Crystal & Theory & Remark & Reaction energy (each species adsorbed separately) [eV] \\
\hline
O-transfer step from adsorbed CH$_3$CH(CH$_3$)NC(CH$_3$)NC(CH$_3$)$_2$O to the Cu(111) surface, CH$_3$CH(CH$_3$)NC(CH$_3$)NC(CH$_3$)$_2$O* → CH$_3$CH(CH$_3$)NC(CH$_3$)NC(CH$_3$)CH$_3$* + O* & optB88-vdW//rev-vdW-DF2 & not checked against measurements & 0.93 \\
reaction Ti(CH3)CpCl2* → TiCpCl2* + CH3* on Al-terminated Al3Ti(110) & rev-vdW-DF2 & this method puts whole depositions too far uphill & -0.64 \\
reaction Ru(EtCp)2* → Ru(cyclo[C(CHCH3)CHCHCHCH])(EtCp)* + H* on Al-terminated RuAl(100) & optB88-vdW//rev-vdW-DF2 & this method puts whole depositions too far uphill; a bond is so stretched that an adsorbate may be little more than its pieces & -1.05 \\
surface decomposition of SiHF* to SiF* + H* on the Si termination of NiSi$_2$(111) & r2SCAN+rVV10//rev-vdW-DF2 & not checked against measurements & 0.02 \\